Computed values

cubic Gd₃Os₄Ge₁₃ (space group Pm3̄n, cubic) | r²SCAN | sizes of spin moments (with spin-orbit coupling, Gd) 7.04 μB
Zr4AlC2Se (space group P-6m2) | r²SCAN | reflectance (450 nm) 39 % | reflectance (550 nm) 44 % | reflectance (633 nm) 46 % | reflectance (650 nm) 47 %
tetragonal Cu₂MgAlTe₄ (space group I4̄2m, tetragonal) | r2SCAN+rVV10 | computed band gap with spin-orbit coupling 0.00 eV
L12 FeNi₃ (space group Pm3̄m, cubic) | r²SCAN | unscreened plasma energy of free electrons 6.76 eV | lowest plasmon 11.56 eV | plasmonic quality −ε1/ε2 at 633 nm 0.43 | sunlight absorbed by an opaque piece 32 % | daylight through a 10 nm film 15 % | mean interband ε2 from 800 to 2500 nm 25